Calculated properties

* Ba₃Rh₂BiO₉ in #164: HSE06 hybrid DFT (remark: doubtful: the moment doesn't fit the electron count, so bands are partly filled on this k-mesh) calculated widest gap near the Fermi level 0.328 eV, calculated gap between filled and empty levels 0.000 eV, largest spin moment on one atom 0.772 μB
* Ba₂IrZnO₆ in #225: HSE06 hybrid DFT (remark: not the ground state; doubtful) calculated widest gap near the Fermi level 1.552 eV